Simulation summary

## clean (0001) facet of Ru, reaction [C2H3O2]* + TiCl4 → Cl* + [C2H3O2]TiCl3* at a full inhibitor layer of acetic acid (bound by AcOH → C2H3O2* + ½ H2; 7.6 per nm²), simulation cell cross-section 1.57 nm²
rev-vdW-DF2//r2SCAN+rVV10 results
remark: not checked against measurements
transition-state energy (relative to the separated reactants): 1.44 eV

## D513 Cu2Al3(11-20) roughened by a half-monolayer strip of its own atoms between two straight steps, terraces ~14.2 Å wide, 142 Å² lateral cell
r2SCAN + Boltzmann transport results
remark: this method missed its lab check on pure metals
diffuseness 1 - p of electron scattering (share of drift momentum lost, 0 if specular): 0.619
added resistivity times thickness per surface of a thick film (averaged over current directions): 17.58 μΩ cm nm
added resistivity times thickness per surface of a thick film (current along [0001], parallel to the steps): 21.33 μΩ cm nm
added resistivity times thickness per surface of a thick film (current along [1-100], across the steps): 13.80 μΩ cm nm

## m-HfO2(001) on a-SiO2, O atom (bonded to 1 H at 0.96 Å, 1 Si at 1.83 Å and 1 Hf at 2.19 Å; bonded to the added H; 0.7 Å into the amorphous SiO2 from the interface) at interstitial H (charge +1; 1.5 Å into the amorphous SiO2 from the interface) in a stack
DFT-HSE06 results
remark: one small model of the interface
intrinsic-atomic-orbital (IAO) charge of O (ground state): -0.78 e

## α-Al2O3 (R-3c, no. 167), carbon incorporated on the oxygen sublattice (C(O)), charge 0, spin 1, about C2 symmetry, nucleus: O with 4 Al at 1.86 to 1.98 Å, 2.74 Å from the atom with the most spin, mean of 2 alike
DFT-HSE06 results
net p spin on the atom (in its PAW sphere): 0.028 electrons

## gamma′-Ni3Al
RPBE//rev-vdW-DF2 results
harmonic enthalpy of formation at 298 K: -0.417 eV/atom

## Si2N2O/Si(001) interface, N atom (bonded to 3 Si at 1.77 to 1.83 Å; 0.1 Å into the Si from the interface) in a stack
DFT-HSE06 results
remark: one small model of the interface
intrinsic-atomic-orbital (IAO) charge of N (ground state): -1.05 e

## gaseous HfBr(NMe2), name: bromo(dimethylamido)hafnium
ωB97X-D3(BJ) results
Hf-Br distance: 2.482 Å
Hf-N distance: 1.987 Å
Br-Hf-N angle: 136 degrees

## MoSSe/MoSe2 heterobilayer with AbA CbC stacking (top layer S-Mo-Se from the bottom up), stacking order: bottom → top, anions: uppercase, in-plane lattices: strained to match
optB86b-vdW results
remark: not checked against measurements
theoretical band gap: 0.9 eV

## amorphous InGaZnO4 (cooled at 270 K/ps), O atom (bonded to 2 In and 1 Ga at 1.84 to 2.08 Å), defect-free, quenched sample 7
LAK on r2SCAN geometries results
remark: such values missed their lab check; a learned potential made the glass
quadrupole coupling C_Q of ¹⁷O: 5.01 MHz

## β-Si3N4(0001) with mixed OH/NH termination (6.0 and 6.0 groups per nm², respectively), reaction Ru(PhEt)(Et-chd) → Ru(PhEt)* + Et-chd (Ru(PhEt)(Et-chd) = (1-ethyl-1,4-cyclohexadiene)(ethylbenzene)ruthenium), simulation cell cross-section 1.50 nm²
HSE06-D3(BJ)//r2SCAN+rVV10 results
remark: r2SCAN+rVV10 missed its lab check on barriers; a lower path may exist; from a constrained structure, not a true saddle; the slab has a lower form
activation barrier (from the adsorbed state): 2.67 eV
transition-state energy (relative to the separated reactants): 1.71 eV

## the Σ17 (223)[1-10] symmetric tilt grain boundary in rock-salt TiC
DFT-PBEsol results
remark: not checked against measurements; a lower structure may exist
work of separation: 5.69 J/m²

## EI fragmentation NiBr(NH2) + e⁻ → [NH2]⁺ + NiBr + 2e⁻ (gas phase)
r2SCAN-D4//ωB97X-D3(BJ) results
remark: not checked against measurements
thermochemical threshold energy at 0 K: 14.44 eV

## isolated B⁰–Kr⁰ atom pair, lowest potential curve found, separated-atom asymptote set to zero
scalar-relativistic ωB97M-V results
remark: not checked against measurements
interaction energy (0.4 Å apart): 788.5 eV
interaction energy (0.45 Å apart): 572.7 eV
interaction energy (0.5 Å apart): 425.5 eV
interaction energy (0.6 Å apart): 251.2 eV
interaction energy (0.7 Å apart): 159.7 eV
interaction energy (0.8 Å apart): 104.7 eV

## C2H6(a) → C2H5(a) + H(a) on IrAl(110)-Al/Ir
RPBE//rev-vdW-DF2 results
remark: not checked against measurements
reaction energy (each species adsorbed separately): 0.25 eV

## Se(NCO) + Cl⁺ + 2e⁻ channel in the electron ionization of gas-phase SeCl(NCO)
CCSD(T)//ωB97X-D3(BJ) results
remark: not checked against measurements
thermochemical threshold energy at 0 K: 15.37 eV

## product complex of the gas-phase oxygen transfer RhCl(CO) + N2O → RhOCl(CO) + N2, 2S+1 = 3
r2SCAN-D4//ωB97X-D3(BJ) results
remark: not checked against measurements
enthalpy at 298 K relative to the separated reactants: -188.0 kJ/mol

## gas-phase dissociative ionization e⁻ + InMe2(OCH2CF3) → InMe2⁺ + OCH2CF3 + 2 e⁻
B2GP-PLYP-D3(BJ)//ωB97X-D3(BJ) results
remark: not checked against measurements
thermochemical threshold energy at 0 K: 9.54 eV

## the reaction CH2C(CH)N* + O* → CHC(CH)N* + OH* on Mo(111)
RPBE//rev-vdW-DF2 results
activation barrier from the separately adsorbed reactants: 1.32 eV

## interstitial H near the interface of HfO2/SiO2 on Si(110), 2.7 Å into the amorphous SiO2 from interface 3, the second interface of SiO2 with HfO2, bonded to 1 O at charge +1, bonded to 2 Hf at charge -1
TASK results
remark: one site in one model; one charge is only metastable; its depth differs with its charge; the same calculation in HSE06 missed its lab check
transition level above valence band of Si (+1/0): 2.83 eV
transition level above valence band of Si (0/-1): -1.59 eV

## dissociation of adsorbed HCl into adsorbed Cl and H on Si-terminated CoSi2(111)
harmonic transition-state theory on r2SCAN+rVV10//rev-vdW-DF2 results
remark: the same calculation in rev-vdW-DF2 missed its lab check on barriers
log10 of the forward rate constant in s⁻¹ (200 °C): 10.7
log10 of the forward rate constant in s⁻¹ (300 °C): 11.0
log10 of the forward rate constant in s⁻¹ (400 °C): 11.1
log10 of the backward rate constant in s⁻¹ (300 °C, per site at unit coverages): 0.4
log10 of the reaction probability per collision from the gas (300 °C): -1.3

## aqueous conversion of [Zn(C2H4O7P2)(H2O)3]²⁻ (distorted trigonal bipyramidal, singlet, ligand bound by 2 phosphoryl O, protonated at alcohol O) to [Zn(C2H5O7P2)(OH)(H2O)]²⁻ (tetrahedral, singlet, ligand bound by 2 phosphoryl O, protonated at alcohol O and phosphoryl O), balanced by liquid water; ligand, in any protonation state: 1-hydroxyethane-1,1-diphosphonate
ωB97M-V/SMD//B3LYP-D4 with no outer waters results
remark: not checked against measurements
standard Gibbs energy change at 25 °C: -15.5 kJ/mol

## uncovered (111) face of platinum, C atom (in C9H9O3Ru; bonded to 2 H, C and Ru; C-C 1.43 Å, C-Ru 2.18 Å) of the adsorbed product of the step Ru(dmbd)(CO)3 → C9H9O3Ru* + H* (Ru(dmbd)(CO)3 dissociates at a C-H bond of one of the diene's methyls; dmbd = 2,3-dimethylbutadiene), surface concentration Γ = 0.94 nm⁻²
RPBE ΔSCF on r2SCAN+rVV10 geometries results
remark: its lab check passed, but had no case like this; the program warned about the relaxation's electronic state; the product may have lower forms; a charge-transfer final state, so the main line may lie higher
core-level C 1s binding energy (from the Fermi level, calibrated to one measured line): 283.97 eV

## tetragonal TiAlN2 (I4_1/amd, no. 141), interstitial oxygen (O(i)), most stable site, O takes a site of N and pushes that atom out, O next to 2 Al and 3 Ti and 1 N, host N displaced off the lattice sites
DFT-r2SCAN results
Bader charge of O: -1.56 e
Bader volume of O: 10.7 Å³

## Si, substitutional gallium dopant paired with interstitial carbon (Ga(Si)–C(i)), M_tot = 0 μ_B at q = +1, M_tot = 1 μ_B at q = 0, metastable state at q = 0
DFT-HSE06 results
remark: it has rearranged away from the named sites; one vibration describes it poorly; from an extrapolated curve; such barriers missed their lab check, and real ones can be far lower
classical capture barrier from the configuration-coordinate curves (electron capture at charge +1): 0.02 eV
Marcus capture barrier (electron capture at charge +1): 0.02 eV